bare CoSi2(111), ending in a Si-Co-Si trilayer, O atom (bonded to C; one of 5 alike) of intact adsorbed Mo(CO)6, coverage 0.91 per nm² | RPBE ΔSCF on r2SCAN+rVV10 geometries (remark: its lab check passed, but had no case like this; at best metastable, as a reacted form is lower) | O 1s core-electron binding energy (CEBE) from EF on a scale anchored to one measured line: 533.21 eV
bare RuAl(110), O atom (in C6H15O3Si; bonded to C and Si, and to Al of the surface) of reacted Si(OEt)4 (split into C6H15O3Si (on Al and Ru) and C2H5O (on Al and Ru)), coverage 1.00 per nm² | r2SCAN ΔSCF on r2SCAN+rVV10 geometries (remark: its lab check passed, but had no case like this; other products may be lower) | O 1s core-electron binding energy (CEBE) from EF on a scale anchored to one measured line: 532.36 eV
hydroxylated alpha-phase Al2O3 (0001) with 15.3 × 10¹⁴ bridging OH groups per cm², surface O atom (bonded to 2 Al, and to Al of the adsorbate; accepting an H bond from O; 0.1 Å above the adsorbate-free surface's top heavy atom) beside the adsorbed product of the step O-H* + AlEt3 → O-AlEt2* + C2H6, coverage 0.73 × 10¹⁴ cm⁻² | PBEsol ΔSCF on r2SCAN+rVV10 geometries (remark: its lab check passed, but had no case like this; the product may have lower forms) | O 1s XPS peak position on a binding-energy scale zeroed at the adsorbate-free surface's vacuum level and calibrated with one measured line: 534.14 eV | XPS chemical shift of O 1s from the substrate component: -0.20 eV
dried amorphous SiO2, with strained, exposed Si and 1.4 free OH per nm², O atom (bonded to C and Hf; one of 2 alike) of intact adsorbed Hf(OMe)4, coverage 0.69 per nm² | PBEsol ΔSCF on r2SCAN+rVV10 geometries (remark: its lab check passed, but had no case like this; one small patch, and a learned potential made the glass; the surface is metastable, as it has a lower form; at best metastable, as a reacted form is lower) | O 1s XPS peak position on a binding-energy scale zeroed at the adsorbate-free surface's vacuum level and calibrated with one measured line: 538.01 eV | XPS chemical shift of O 1s from the substrate component: -0.16 eV
bare monoclinic ZrO2(-111), surface O atom (bonded to 3 Zr, and to C of the adsorbate; 0.3 Å below the adsorbate-free surface's top heavy atom) beside intact adsorbed HCOOH, coverage 0.75 per nm² | HSE06 ΔSCF on r2SCAN+rVV10 geometries (remark: its lab check passed, but had no case like this; at best metastable, as a reacted form is lower) | O 1s XPS peak position on a binding-energy scale zeroed at the adsorbate-free surface's vacuum level and calibrated with one measured line: 536.82 eV | XPS chemical shift of O 1s from the substrate component: 1.65 eV
W(001)/Hf0.5Zr0.5O2 (orthorhombic)/W(001) + 6.0 O/nm², O atom (bonded to 2 Hf at 2.13 to 2.18 Å and 2 Zr at 2.25 to 2.30 Å; 4.1 Å into the orthorhombic Hf0.5Zr0.5O2 from the electrode's outer plane that the polarization points towards) in a stack | r2SCAN ΔSCF (remark: atoms' shifts narrowly missed their lab check; one small model of the interface; the stack has a lower, rebuilt form; the oxide's binding energies are probably too high) | BE(O 1s) from the Fermi level after calibration against a single measured line: 530.69 eV
O-covered Mo(110) (0.50 ML, threefold sites, 2×1), O atom (bonded to C, and to 2 Mo of the surface; O-C 1.29 Å, O-surface Mo 2.20 to 2.21 Å) of intact adsorbed Mo(CO)6, coverage 0.89 × 10¹⁴ cm⁻² | RPBE ΔSCF on r2SCAN+rVV10 geometries (remark: its lab check passed, but had no case like this; at best metastable, as a reacted form is lower) | O 1s core-electron binding energy (CEBE) from EF on a scale anchored to one measured line: 531.64 eV
gaseous tetraisopropoxotitanium (Ti(OiPr)4), O atom (bonded to C and Ti; one of 4 alike), in the isolated-molecule limit | r2SCAN ΔSCF on r2SCAN+rVV10 geometries | O 1s ionization potential (IP, relative to vacuum, aligned to one experimental line): 536.33 eV | ΔBE(O 1s) vs. gas-phase H2O (reference O bonded to 2 H): -3.57 eV | O 1s CLS in the initial-state approximation, relative to O bonded to 2 H in an isolated H2O molecule: -0.69 eV | electronic relaxation part of the oxygen 1s XPS shift, referenced to O attached to 2 H in H2O vapour: -2.88 eV
a-ZrO2 between two TiN(001) contacts (5.2 extra O/nm²), O atom (bonded to 2 Ti at 1.92 to 2.09 Å and 1 Zr at 2.03 Å; 2.5 Å from the defect's centre; 1.8 Å into the amorphous ZrO2 from the electrode's outer plane) at interstitial O (1.7 Å into the amorphous ZrO2 from the electrode's outer plane) in a stack | PBEsol ΔSCF on r2SCAN geometries (remark: atoms' shifts narrowly missed their lab check; one small model of the interface; includes a wider rearrangement of the stack; atoms move off their sites; the oxide's binding energies are probably too high) | BE(O 1s) from the Fermi level after calibration against a single measured line: 529.72 eV
clean Ru(0001), O atom (in CO; bonded to C; one of 2 alike) of the adsorbed product of the step Co(C5H5)(CO)* → Co(C5H5)* + CO* (earlier: CoCp(CO)2 dissociates at its bond to CO), coverage 0.99 × 10¹⁴ cm⁻² | RPBE ΔSCF on r2SCAN+rVV10 geometries (remark: its lab check passed, but had no case like this; not fully relaxed in its magnetic state; may be in another magnetic state; the product may have lower forms) | O 1s core-electron binding energy (CEBE) from EF on a scale anchored to one measured line: 531.73 eV
clean Si(100)-p(2×2) surface with asymmetric dimers, O atom (bonded to 2 Si of the surface) of reacted N2O (split into N2 (with no bond to the surface) and O (on Si)), coverage 0.85 × 10¹⁴ cm⁻² | HSE06 ΔSCF on r2SCAN+rVV10 geometries (remark: other products may be lower) | O 1s XPS peak position on a binding-energy scale zeroed at the adsorbate-free surface's vacuum level and calibrated with one measured line: 536.15 eV
non-crystalline HfO2 carrying 6.7 OH per nm² of surface, O atom (bonded to C, and to 2 Hf of the surface) of intact adsorbed acetone, coverage 0.84 × 10¹⁴ cm⁻² | HSE06 ΔSCF on r2SCAN+rVV10 geometries (remark: its lab check passed, but had no case like this; one small patch, and a learned potential made the glass; a bond of the surface opens) | O 1s XPS peak position on a binding-energy scale zeroed at the adsorbate-free surface's vacuum level and calibrated with one measured line: 535.80 eV | XPS chemical shift of O 1s from the substrate component: 1.45 eV
bare, unpassivated (101) surface of the anatase polymorph of TiO2, surface O atom (bonded to H and 2 Ti; level with the adsorbate-free surface's top heavy atom) beside reacted hexafluoroacetylacetone (enol) (split into C5HF6O2 (on Ti) and H (on O)), coverage 0.86 × 10¹⁴ cm⁻² | PBEsol ΔSCF on r2SCAN+rVV10 geometries (remark: its lab check passed, but had no case like this; other products may be lower) | O 1s XPS peak position on a binding-energy scale zeroed at the adsorbate-free surface's vacuum level and calibrated with one measured line: 537.29 eV | XPS chemical shift of O 1s from the substrate component: 1.63 eV
bare amorphous InGaZnO4, O atom (bonded to C) of intact adsorbed CoCp(CO)2, coverage 0.86 per nm² | r2SCAN ΔSCF on r2SCAN+rVV10 geometries (remark: its lab check passed, but had no case like this; one small patch, and a learned potential made the glass; a bond of the surface opens) | O 1s XPS peak position on a binding-energy scale zeroed at the adsorbate-free surface's vacuum level and calibrated with one measured line: 539.17 eV | XPS chemical shift of O 1s from the substrate component: 3.13 eV | O 1s BE shift from the substrate line (initial-state part only): 2.27 eV | final-state relaxation term in BE(O 1s) − BE(substrate O 1s): 0.86 eV
hydroxyl-covered wurtzite-type ZnO(0001) bearing 5.6 bridge-bonded OH groups per square nanometer, surface O atom (bonded to 4 Zn; 2.1 Å below the surface's top heavy atom; one of 6 alike) | r2SCAN ΔSCF on r2SCAN+rVV10 geometries (remark: the slab has an unscreened polarization field) | O 1s ionization potential (IP, relative to vacuum, aligned to one experimental line): 533.06 eV | final-state relaxation term in BE(O 1s) − BE(substrate O 1s): 0.19 eV
O-covered Ir(111) (0.25 ML, fcc sites, 2×2), surface O atom (bonded to Ir, and to W of the adsorbate; 0.8 Å above the adsorbate-free surface's top heavy atom) beside intact adsorbed WF6, coverage 0.98 × 10¹⁴ cm⁻² | RPBE ΔSCF on r2SCAN+rVV10 geometries (remark: its lab check passed, but had no case like this; partly dissociated, with a bond stretched by over 18%; a bond of the surface opens) | O 1s core-electron binding energy (CEBE) from EF on a scale anchored to one measured line: 530.21 eV
gaseous dicobalt hexacarbonyl tert-butylacetylene (CCTBA), O atom (bonded to C; one of 6 alike), isolated molecule | RPBE ΔSCF on r2SCAN+rVV10 geometries | O 1s ionization potential (IP, relative to vacuum, aligned to one experimental line): 539.28 eV | ΔBE(O 1s) vs. gas-phase H2O (reference O bonded to 2 H): -0.62 eV
a-HfO2 and a-SiO2 between two TiN(001) electrodes (+1.7 O/nm²), O atom (bonded to 4 Hf at 2.08 to 2.49 Å; 3.6 Å from the defect's centre; 4.1 Å into the amorphous HfO2 from the electrode's outer plane) at interstitial N (2.1 Å into the amorphous HfO2 from the electrode's outer plane) in a stack | r2SCAN ΔSCF (remark: atoms' shifts narrowly missed their lab check; one small model of the interface; includes a wider rearrangement of the stack; the oxide's binding energies are probably too high) | BE(O 1s) from the Fermi level after calibration against a single measured line: 530.87 eV
NiSi(010) (clean surface, Pnma indexing, b = shortest axis), O atom (bonded to C, and to Si of the surface; accepting an H bond from O) of intact adsorbed hexafluoroacetylacetone (enol), coverage 0.89 × 10¹⁴ cm⁻² | PBEsol ΔSCF on r2SCAN+rVV10 geometries (remark: its lab check passed, but had no case like this; the thin slab distorts; the surface is metastable, as it has a lower form) | O 1s core-electron binding energy (CEBE) from EF on a scale anchored to one measured line: 532.42 eV
clean W(110), O atom (in OH; bonded to H, and to 2 W of the surface) of reacted MeSO3H (split into CH3O2S (on W) and OH (on W)), coverage 0.88 × 10¹⁴ cm⁻² | RPBE ΔSCF on r2SCAN+rVV10 geometries (remark: its lab check passed, but had no case like this; other products may be lower) | O 1s core-electron binding energy (CEBE) from EF on a scale anchored to one measured line: 531.53 eV
bare Cu(111), O atom (bonded to O, and to 2 Cu of the surface; one of 2 alike) of intact adsorbed O2, coverage 1.14 per nm² | RPBE ΔSCF on r2SCAN+rVV10 geometries | O 1s core-electron binding energy (CEBE) from EF on a scale anchored to one measured line: 530.28 eV
O-terminated TiN(111) (1 ML of O on the sites of the next N layer, with H on one third of the O atoms), surface O atom (bonded to 3 Ti, and to Al of the adsorbate; level with the adsorbate-free surface's top heavy atom) beside intact adsorbed AlMe3, coverage 1.08 × 10¹⁴ cm⁻² | r2SCAN ΔSCF on r2SCAN+rVV10 geometries (remark: its lab check passed, but had no case like this; an idealized termination) | O 1s core-electron binding energy (CEBE) from EF on a scale anchored to one measured line: 530.85 eV